DFT results

r2SCAN gives Na2OsO5 [Cc] a cell volume per atom of 14 Å3/atom.